DFT results

When monoclinic Cs2BaCdHgS4 (space group Cm) is calculated with HSE (remark: doubtful: it includes the strain energy of another functional's geometry), the enthalpy of mixing ΔH_mix from the C2/m end members Cs2BaCd2S4 and Cs2BaHg2S4 is -0.742 meV atom⁻¹.